According to DFT-r2SCAN, Pt5Ag in Cmmm, No. 65 has an average DOS within approximately ±0.2 eV of the Fermi level of 1.022 states/eV per atom.
According to r2SCAN+rVV10, Pt5PbP in P4/mmm, No. 123 (+2.4% biaxial strain parallel to (110)) has an average DOS within approximately ±0.2 eV of the Fermi level of 0.357 states/eV per atom, a strain energy of 20.80 meV per atom and a mean in-plane stress σ∥ (positive = tensile) of 8.149 GPa.
At the TPSS level, Cd2SnS2Te in P-3m1, No. 164 shows an average DOS within approximately ±0.2 eV of the Fermi level of 0.130 states/eV per atom.
At the MN12-SX level, V4CrMn in P4/mmm, No. 123 (+2.4% biaxial strain parallel to (100)) shows an average DOS within approximately ±0.2 eV of the Fermi level of 0.531 states/eV per atom.
At the DFT (LDA) level, Hf2PbC MAX phase shows an average DOS within approximately ±0.2 eV of the Fermi level of 0.385 states/eV per atom.
According to DFT-PBEsol, Nb3Cu2Al4 in C2/m, No. 12 has an average DOS within approximately ±0.2 eV of the Fermi level of 0.589 states/eV per atom.
At the DFT (LDA) level, V2SiP2S2 in P-6m2 shows an average DOS within approximately ±0.2 eV of the Fermi level of 0.445 states/eV per atom.
According to PBEsol+SOC, SrCoSb in P6_3/mmc, No. 194 (remark: doubtful) has an average DOS within approximately ±0.2 eV of the Fermi level of 1.105 states/eV per atom.